Computed values

formula  symmetry  method  result
tetragonal HfCo2Si2  I4/mmm, no. 139  r2SCAN+rVV10  computed band gap 0.0 eV
hexagonal yttrium monoaluminate  -  optB88-vdW  energy relative to the Pm-3m structure -19.54 meV/atom